Simulation summary

Q: What does binary-encounter-Bethe (BEB) theory on G0W0 levels//ωB97X-D3(BJ) give for gaseous FeCpH(CO)2 (name: dicarbonyl(cyclopentadienyl)hydridoiron) (remark: not checked against measurements)?
A: The total electron ionization cross section at 10 eV is 0.389 Å², the total electron ionization cross section at 12 eV is 1.25 Å², the total electron ionization cross section at 15 eV is 2.82 Å², the total electron ionization cross section at 20 eV is 6.84 Å², the total electron ionization cross section at 30 eV is 13.4 Å² and the total electron ionization cross section at 50 eV is 19.5 Å².

Task: estimate the r²SCAN+rVV10 result for perovskite CaTiO3 with 1 Mg for Ti and 2 Nb for Ti in 8 formula units (lowest arrangement found, stress-free, space group P1) (remark: not checked against measurements).
Answer: average Ca–ligand bond length 2.455 Å, smallest nearest-neighbor distance around Ca 2.284 Å, effective coordination number of Ca 7.3, max. Ca displacement from ideal site 0.32 Å, average Ti–ligand bond length 1.955 Å and smallest nearest-neighbor distance around Ti 1.848 Å

Task: estimate the r²SCAN on r²SCAN+rVV10 geometries result for a surface Ge atom (bonded to 3 Ge, and to C of the adsorbate; 0.4 Å below the adsorbate-free surface's top heavy atom) beside the adsorbed product of the step AlMe2(OiPr) → AlMe(OiPr)* + Me* on pristine p(2×2)-reconstructed Ge(100) with buckled dimers (surface coverage 0.78 nm⁻²) (remark: the product may have lower forms).
Answer: initial-state Bader charge of Ge (no core hole) 0.40 e and atoms-in-molecules (AIM) charge on Ge with the core vacancy present and its charge counted 0.07 e

Task: estimate the r²SCAN-D4//rev-vdW-DF2 result for gaseous Ga2(C2H6NO)2(Et)4 in the saturated vapor over solid Ga2(C2H6NO)2(Et)4 (C2H6NO has SMILES NCC[O-]) (hypothetical molecular crystal isostructural with its aluminum counterpart, space group P21/c, 2 formula units per primitive cell) (remark: the same calculation in rev-vdW-DF2 missed its lab check on differences between like compounds; melting and decomposition are ignored; this method overstates metal-organics' vapor pressures, on average over tenfold; the molecule's bonding changes as it leaves the crystal).
Answer: vapor mole fraction y_i at P_sat = 1 Torr 0.89

Task: estimate the LDA + Kubo-Greenwood on PBEsol geometries result for randomly placed Mn atoms on Ru sites in Ru (P63/mmc) (12.0 per 100 lattice sites, begun with parallel moments, atoms at rest, averaged over directions, two spin channels in parallel) (remark: the extrapolation to zero broadening is over 20% unsure; spin mixing could raise it; functionals differ widely on it).
Answer: residual (zero-temperature) resistivity 3.0 micro-ohm cm and concentration-normalised residual resistivity of the defects 0.25 μΩ cm per % of sites

Task: estimate the HISS result for C_O + H near the a-Al2O3/bixbyite-In2O3(001) interface (site in bixbyite In2O3, depth 6.2 Å, origin at interface 1) (remark: one site in one model; the defect moves or rebonds away from this site; an unsure charge correction; the passivant doesn't stay bonded at the defect; includes a wider rearrangement of the stack; its depth differs with its charge; not checked against measurements).
Answer: energy released on binding a free H atom, with the defect in charge state +5 both before and after 3.27 eV

Q: What does r²SCAN+rVV10 give for the reaction As (adatom) + P (top layer) → As (top layer) + P (adatom) (incorporation of an adatom) on GaP(110) (clean surface) (lateral cell size 1.25 nm²) (remark: its k-points omit Γ, so the gap may be too wide)?
A: The highest occupied level of the slab (with As as an adatom, relative to vacuum) is -5.61 eV, the lowest unoccupied level of the slab (with As as an adatom, relative to vacuum) is -4.63 eV, the highest occupied level of the slab (with As in the top layer, and the P atom that it displaced as an adatom nearby, relative to vacuum) is -5.66 eV and the lowest unoccupied level of the slab (with As in the top layer, and the P atom that it displaced as an adatom nearby, relative to vacuum) is -4.75 eV.

Q: What does DD-r²SCAN give for Au_Ga in monoclinic gallium sesquioxide (Ga site type: 6 × O at mean 2.00 Å, spin polarization 1 μB at q = -1 and 0 μB at q = -2) (remark: it has rearranged away from the named sites; one vibration describes it poorly; the host also self-traps holes; such values missed their lab check)?
A: The emission linewidth at 0 K for hole capture by the -2 charge state is 0.40 eV.

Q: What does PBEsol on HSE06 geometries give for Ti on Hf's site next to a vacancy of O in HfSiO4 (I41/amd) (charge -2, spin 1, about Cs symmetry, nucleus: Si with 4 O at 1.58 to 1.65 Å, 3.16 Å from the atom with the most spin) (remark: the isotropic part lacks core polarization)?
A: The isotropic hyperfine constant a(²⁹Si) is -6.68 MHz and the axial component b of the ²⁹Si hyperfine tensor (A∥ = a + 2b) is -0.46 MHz.

Q: What does RPBE//r²SCAN+rVV10 give for the reaction H(surface) + 1/2 Cl2(g) → Cl(surface) + 1/2 H2(g) on diamond(111), with one H on each top C atom, after replacing 4.6 H per nm² by Cl (0.88 nm² cell) (remark: r2SCAN+rVV10 missed its lab check on metals)?
A: The integral reaction energy at this coverage, averaged from zero coverage is 0.14 eV.

Task: estimate the r2SCAN meta-GGA result for a nearest-neighbor F_O–Hf_Ge pair in alpha-quartz germanium(IV) oxide (charge +1, atom: O with 1 Ge at 1.74 Å and 1 Hf at 1.89 Å, 1.9 Å from the defect).
Answer: ground-state partial charge on oxygen from Bader analysis -1.24 e and defect-induced change in the Bader charge on oxygen 0.02 e

Q: What does transition-state theory on r²SCAN+rVV10 give for a single Au adatom on bare InP(110) (remark: this method missed its lab check on barriers)?
A: The k_hop,2 per path, second-easiest direction (T = 25 °C) is 0.00014 s⁻¹, the k_hop,2 per path, second-easiest direction (T = 100 °C) is 0.25 s⁻¹, the k_hop,2 per path, second-easiest direction (T = 250 °C) is 1200 s⁻¹ and the k_hop,2 per path, second-easiest direction (T = 400 °C) is 140000 s⁻¹.

Task: estimate the r²SCAN on r²SCAN+rVV10 geometries result for an Al atom (bonded to O and 2 C, and to F of the surface) of intact adsorbed AlMe2(OiPr) on β-Si3N4(0001) carrying 6.0 F nm⁻² and 6.0 NH nm⁻² (surface coverage 0.67 nm⁻²) (remark: at best metastable, as a reacted form is lower).
Answer: initial-state Bader charge of Al (no core hole) 2.35 e, atoms-in-molecules (AIM) charge on Al with the core vacancy present and its charge counted 2.56 e and adsorbate Bader electron gain in the core-hole state (overstates charge transfer) 0.09

Task: estimate the r2SCAN meta-GGA result for an O atom (bonded to 3 In and 1 Zn; to 3 In without the defect; 2.49 Å from the defect) at an O vacancy with one H 2.7 Å away (charge -1; as H on metal; the missing O was bonded to 3 In; the metals nearest to the vacant site are Ga at 1.6 Å, In at 2.1 Å, In at 2.1 Å, In at 2.2 Å and In at 3.9 Å) in amorphous multicomponent oxide with In, Ga and Zn cations in a mole ratio of 10:1:1 (remark: not checked against measurements; a learned potential made the glass; it may ionize in a larger cell; metals trap two of the electrons, and in HSE06 such forms are almost never as stable as charge +1; without the cell's charged background, about 0.2 eV higher per unit of positive charge; with the core hole its sign may differ).
Answer: initial-state contribution to the O 1s binding energy shift from the average over O atoms in the defect-free film 0.22 eV and initial-state O 1s core-level binding energy shift relative to the same atom in the defect-free structure 0.20 eV

Q: What does PBEsol ΔSCF on r²SCAN+rVV10 geometries give for a C atom (in C3H8AlO2; bonded to 3 H and C; one of 2 alike) of the adsorbed product of the step O-AlMe(OiPr)* + H2O → O-Al(OH)(OiPr)* + CH4 (earlier: AlMe2(OiPr) monomer binds at O-H and loses Me as CH4) on amorphous Ta2O5 with 4.7 OH per nm² (coverage 0.79 per nm²) (remark: its lab check passed, but had no case like this; one small patch, and a learned potential made the glass; the surface is metastable, as it has a lower form; the product may have lower forms)?
A: The C 1s binding energy (referenced to the vacuum level of the adsorbate-free surface, calibrated to one measured line) is 289.19 eV.

Task: estimate the r2SCAN meta-GGA result for an O atom (bonded to 2 In and 1 Ga; 3.88 Å from the defect) at two interstitial H from a split H2 (charge 0; as one H on metal and a hydroxyl; the metals nearest to either H are Zn at 1.7 Å, Zn at 1.7 Å, Zn at 2.3 Å, Ga at 2.4 Å and Ga at 2.6 Å) in InGaZnO4 (amorphous, low density, 5.53 g/cm³) (remark: not checked against measurements; a learned potential made the glass; with the core hole its sign may differ).
Answer: initial-state contribution to the O 1s binding energy shift from the average over O atoms in the defect-free film -0.23 eV and initial-state O 1s core-level binding energy shift relative to the same atom in the defect-free structure -0.18 eV

Task: estimate the transition-state theory on rev-vdW-DF2//r²SCAN+rVV10 result for the reaction SiH2(g) + NH2* → NH(SiH3)* (insertion in a surface bond) at a surface In atom on otherwise H-terminated InN(0001) (three out of four top-layer atoms carry H, as does an In next to the site, 1.30 nm² simulation cell) (remark: not checked against measurements; a higher saddle may lie on the way; the surface rearranged as it relaxed).
Answer: log10(k/s⁻¹) from the adsorbed state at 400 °C -8.0, log10(k/s⁻¹) from the adsorbed state at 550 °C -4.0 and log10(k/s⁻¹) from the adsorbed state at 700 °C -1.1

Q: What does PBEsol ΔSCF on HSE06 geometries give for a Zn atom (bonded to 3 O at 1.85 to 1.94 Å; 2.1 Å from the defect's centre; 1.5 Å into the amorphous In3GaZn2O8 from the interface) at an O vacancy (charge +2; 0.5 Å into the amorphous In3GaZn2O8 from the interface) in a stack of amorphous HfO2 film on amorphous In3GaZn2O8 (remark: atoms' shifts narrowly missed their lab check; one small model of the interface; includes a wider rearrangement of the stack)?
A: The Zn 2p chemical shift from the average binding energy in the bulk-like region of the amorphous In3GaZn2O8 in the absence of the defect is 1.11 eV, the Zn 2p ΔBE (initial-state part, ref. mean BE inside a-In3GaZn2O8 without the defect) is 1.35 eV and the core-hole relaxation contribution to the Zn 2p chemical shift vs. the defect-free a-In3GaZn2O8 interior average is -0.24 eV.

Q: What does r2SCAN meta-GGA give for tetragonal (P42/nmc) HfO2 with Sr on 6.25% of the cation sites and Mo on 6.25% of the cation sites (stress-free, one quasi-random Hf28Sr2Mo2O64 cell) (remark: not checked against measurements; the tetragonal cell is distorted, and is tetragonal only on average)?
A: The calculated energy gap (counting any defect levels) is 2.5 eV.

Task: estimate the ωB97M-V/C-PCM//B3LYP-D4 result for the aqueous cleavage of the Si-Si bond of Si(OH)-Si at a corner of a ten-atom cage cut from silicon and capped with H, as on a (111) face (a cluster model of silicon) by NH2O⁻ (3 further explicit waters, etchant at 1 mol/L, associative path) (remark: this method missed its lab check; no saddle was found, so a constrained structure stands in for it).
Answer: relative Gibbs energy of TS2 (Si-Si cleavage, 25 °C, separated reactants = 0) -2.6 kJ mol⁻¹

Task: estimate the HSE06 hybrid DFT result for Hf on Al's site next to Zn on Al's site in α-Al2O3 (R-3c) (in its lowest form at each charge) (remark: not checked against measurements).
Answer: change in defect formation energy at -1.5% volumetric strain under hydrostatic deformation, charge state 0 384 meV, change in defect formation energy at +1.5% volumetric strain under hydrostatic deformation, charge state 0 -372 meV, formation enthalpy change of the defect in charge state 0 with -2% equibiaxial strain in the (001) plane 914 meV, formation enthalpy change of the defect in charge state 0 with +2% equibiaxial strain in the (001) plane -862 meV, change in defect formation energy at -1% strain under uniaxial stress along [100] for charge state 0, most favorable orientation 156 meV and change in defect formation energy at +1% strain under uniaxial stress along [100] for charge state 0, most favorable orientation -155 meV

Task: estimate the HSE06 hybrid DFT result for a nearest-neighbor Al_Si–Te_Si pair in elemental silicon (charge 0, spin 1/2, about C3v symmetry, nucleus: Si with 4 Si at 2.35 to 2.36 Å, 3.64 Å from the atom with the most spin, mean of 6 alike) (remark: the cell is far too small for this state; the isotropic part lacks core polarization).
Answer: isotropic hyperfine constant a(²⁹Si) -11.0 MHz and axial component b of the ²⁹Si hyperfine tensor (A∥ = a + 2b) -0.50 MHz

Q: What does ωB97M-V//ωB97X-D3(BJ) give for the oxidative addition Pt(CH3)2(g) + SiHCl3(g) → PtH(SiCl3)(CH3)2(g) (remark: this method missed its lab check on activation energies)?
A: The singlet TS enthalpy at 298 K with respect to the isolated reactants (step 2 of 2) is -98.6 kJ mol⁻¹.

Task: estimate the TASK on r²SCAN geometries result for c-Si (Fd-3m) containing 1.5×10²¹ Se atoms per cm³ on lattice sites (3.12 at.%) (periodic charge-neutral doping, pristine r2SCAN lattice constants, SOC not included) (remark: not checked against measurements; its carriers are neither clearly free nor bound; the conduction band edge is ill-defined).
Answer: doping-induced shift of the lowest level of the split conduction band edge -0.447 eV, CB-edge spectral weight in the lowest split level 55 %, E(2nd-lowest split CBM level, doped) − E_CBM(undoped) 0.212 eV and spectral weight of the second-lowest level of the split conduction band edge 40 %

Task: estimate the PBEsol on HSE06 geometries result for a nearest-neighbor N_O–Ta_Zr pair in monoclinic zirconium(IV) oxide (P2_1/c) (charge +1, spin 1/2, on the O site with 3 Zr at a mean 2.09 Å, about C1 symmetry, nucleus: Ta with 6 O at 1.93 to 2.20 Å and 1 N at 2.03 Å, part of the defect, 2.03 Å from the atom with the most spin) (remark: this charge is never the stable one).
Answer: site spin magnetisation (Voronoi-cell integration) -0.011 electrons

Q: What does r²SCAN+rVV10 give for initially bare anatase TiO2(001), after replacing 3.1 O per nm² by 2 Br each (1.28 nm² cell) (remark: a rebuilt layer, which a real surface needn't reach; the starting surface has a lower form)?
A: The initial-state mean Bader charge of the surface titanium atoms that go on to bond 1 added Br is 2.31 e, the post-modification mean Bader charge of surface Ti bound to 1 added Br is 2.26 e, the ⟨d(Ti–O)⟩ of the intact back bonds before modification for surface Ti bonded to 1 of the added Br atoms is 1.925 Å and the ⟨d(Ti–O)⟩ of the intact back bonds after modification for surface Ti bonded to 1 of the added Br atoms is 1.914 Å.

Q: What does r²SCAN with a full core hole give for an O atom (neighbours Ga at 1.83 Å (which has 4 O), Ga at 1.84 Å (4 O), Zn at 2.02 Å (5 O)) in amorphous gallium zinc oxide with an atomic Ga:Zn ratio of 5:1 (quenched, defect-free, sample ID 7, 1 eV broadening applied, energy calibrant: measured ZnO peak) (remark: not checked against measurements; a learned potential made the glass)?
A: The O K-edge absorption intensity at the top of peak 1 of 2 (as a cross section) is 1.36 Mb and the O K-edge absorption cross section at the 2nd of 2 peaks is 0.43 Mb.

Q: What does r²SCAN+rVV10 give for the etch step (*O)3Si(OH) + HF(g) → (*O)2SiF(OH) + *OH (HF breaking the Si-O back bond, with a neighbouring group of the surface as the proton's relay) on low quartz SiO2(10-10) with 7.6 vicinal silanols per square nanometre (1.31 nm² slab model) (remark: this method missed its lab check on barriers)?
A: The activation energy E_a with respect to the adsorbed reactant state is 2.08 eV, the ΔE_TS vs. isolated reactants is 1.40 eV and the activation energy of the reverse reaction is 1.60 eV.

Task: estimate the r²SCAN+rVV10 result for the reaction Si-N + HCl → Si-Cl + H-N of one molecule with one Si-N bond in amorphous Si2N2O (at one 1.72 Å bond picked for a low transition state, with the attacked Si bonded to 1 O and 3 N, and the leaving N to 3 Si at angles of 87° and 122° to the bond, in the product) (remark: a learned potential made the glass; the attacked bond doesn't fully break).
Answer: Si–N distance for the scissile bond (attacked to departing atom) 1.85 Å, d(Si–Cl) between the attacked atom and the Cl from the molecule 2.25 Å, distance between the Cl of the molecule and the transferred H 2.27 Å and N···H distance (leaving atom to transferred atom) 1.03 Å

Q: What does PBEsol + non-self-consistent spin-orbit coupling on rescaled r²SCAN geometries give for a freestanding 1.27 nm (110) film of zirconium trialuminide (I4/mmm) (D023, 9 atomic planes, Al termination on top and bottom)?
A: The electronic density of states at the Fermi energy, N(E_F) is 0.294 states/(eV atom).

Task: estimate the RPBE result for 3-atom Pt cluster on the Rh(111) surface (prior to any reaction with the substrate) (remark: the same calculation in r2SCAN+rVV10 missed its lab check).
Answer: energy difference between heaped or upright and flat-lying structures (former minus latter) 1.28 eV

Q: What does LAK on r²SCAN geometries give for a Ga atom (bonded to 4 O; 3.54 Å from the defect) at interstitial H (charge -1; as H on metal; nearest metals In at 1.8 Å, In at 2.0 Å, Ga at 2.7 Å, Ga at 2.9 Å and Ga at 3.0 Å) in amorphous indium gallium oxide with an atomic In:Ga ratio of 1:2 (remark: such values missed their lab check; a learned potential made the glass; usually not the lowest form at this charge)?
A: The ⁷¹Ga quadrupole coupling C_Q (eQV_zz/h) is 25.7 MHz.